Simulation summary

Formula & System & Functional & d$_{mean}$ of the Te–host bonds, Te in the 2nd atomic layer [angstrom] & Average Te–host bond length for Te in the sixth atomic layer [angstrom] \\
\hline
clean Si(001)-2×1 & neutral Te atom on Si's site, 2.36 nm² cell & r2SCAN+rVV10 & 2.65 & 2.62 \\